compound; space group; system; method; V/N [Å³ per atom]
Hf3N2O3; Cmcm, No. 63; at 4 gigapascals; PET-OMat-S (machine-learned potential); 14
RuCo2NiSi8; C2/m, No. 12; biaxially strained by +1% in the (100) plane; PBEsol; 13